DFT results

crystal & space group & method & formation energy per atom [eV per atom] \\
\hline
C$_{4}$CrTi$_{3}$ & #139 & r2SCAN & -0.68 \\